DFT results

We ran r²SCAN on orthorhombic BaPd₅Si₂(103) in Immm and found that its work function Φ is 3.7 eV.

When orthorhombic TaRhGe(012) in Pnma is calculated with r²SCAN, the work function Φ is 4.4 eV.

When the (211) surface of NbCuAl2 in P4/mmm is calculated with r²SCAN, the work function Φ is 4.3 eV.

We ran r²SCAN on tetragonal Sc₂TcSi₂(221) in P4/mbm and found that its work function Φ is 3.9 eV.

When the (010) surface of RuIn2 in Fddd is calculated with r²SCAN, the work function Φ is 3.3 eV.

We ran r²SCAN on monoclinic Li₂CuCo₂O₆(001) in C2/m and found that its work function Φ is 3.4 eV.

We ran r²SCAN on tetragonal Ta₂MoIr(201) in P4₂/mmc and found that its work function Φ is 4.4 eV.

We ran r²SCAN on the (110) surface of TaNb4Sb4 in I4/m and found that its work function Φ is 4.1 eV.

We ran r²SCAN on tetragonal PrRh₂Si₂(001) in I4/mmm and found that its work function Φ is 2.5 eV.

When orthorhombic WNi₃(100) in Pmmn (no spin) is calculated with r²SCAN, the work function Φ is 5.2 eV.

When the (111) surface of TiPdGe in Pnma is calculated with r²SCAN, the work function Φ is 4.2 eV.

When orthorhombic Ca₃Pt₂P₃(041) in Cmcm is calculated with r²SCAN, the work function Φ is 2.8 eV.

When the (102) surface of Cu6Sn5 in C2/c is calculated with r²SCAN, the work function Φ is 4.5 eV.

We ran r²SCAN on orthorhombic Ti₄Mo₂Si₅(001) in Ibam and found that its work function Φ is 3.9 eV.

When the (001) surface of V4Al5 in C2/m is calculated with r²SCAN, the work function Φ is 4.0 eV.

When NaCl-type thorium monoarsenide(100) is calculated with r²SCAN, the work function Φ is 3.0 eV.

We ran r²SCAN on the (100) surface of Sr2Pd6Ge in C2/m and found that its work function Φ is 3.4 eV.

We ran r²SCAN on the (11-20) surface of Sc2O in P-3m1 and found that its work function Φ is 3.2 eV.

When tetragonal La₂MgRu₂(301) in P4/mbm is calculated with r²SCAN, the work function Φ is 2.5 eV.

We ran r2SCAN+rVV10 on monoclinic Ir₄Si₅(100) in P2₁/m and found that its work function Φ is 4.7 eV.

When hexagonal YHf₂B₆(101̄3) in P6/mmm is calculated with GGA-PBEsol, the work function Φ is 3.8 eV.

When tetragonal Nb₃Tc(110) in P4/mmm is calculated with r²SCAN, the work function Φ is 4.4 eV.

We ran GGA-PBEsol on cubic Sc₂OsIr(111) in Fm3̄m and found that its work function Φ is 4.0 eV.

When tetragonal ZrTiSb(001) in I4/mmm is calculated with r²SCAN, the work function Φ is 3.2 eV.